Calculations on the (11-20) surface of InGa2As3 [P3m1] (4.1 Å film) with DFT (PBEsol) yield a calculated smallest direct gap of 1.707 eV. With DFT (PBEsol), we obtain for In4GaP3As2 [R3m] (remark: without LO-TO splitting) a top optical phonon of 327 cm⁻¹. With r2SCAN+SOC, we obtain for MoAg [P2_1/m] (remark: doubtful) a mean Fermi velocity of 5.033 10⁵ m/s. Calculations on a neutral missing nitrogen atom (VN) (next to 1 Si) in ZnSiN2 [R3m] (28-atom simulation cell) with DFT (PBE) yield a calculated widest gap near the Fermi level of 1.003 eV and a calculated gap between filled and empty levels of 0.051 eV. Calculations on a neutral silicon antisite on the germanium site (SiGe) in GeSi7 [P-43m] (32-atom simulation cell) with HSE06@PBE yield a calculated widest gap near the Fermi level of 1.051 eV and a calculated gap between filled and empty levels of 1.051 eV. With PBE+D3, we obtain for a neutral S interstitial in Cu2ZnSnS2Se2 [Fmm2] (32-atom cell, from the pure elements) (remark: doubtful: it includes the strain energy of another functional's geometry) a defect formation energy of 2.04 eV. With DFT (PBE), we obtain for a neutral aluminum antisite on the indium site (AlIn) (site 3 of 5) in In5AlP2As4 [Pm] (24-atom simulation cell) a mean outward shift of the defect site's first shell of neighbours of -0.135 Å and a largest shift of a host atom of 0.154 Å. Calculations on a neutral sulfur antisite on the copper site (SCu) in CuGaS2 [P4/mmm] (32-atom simulation cell, with respect to the elemental phases) with DFT (PBEsol) yield a defect formation energy of 1.38 eV.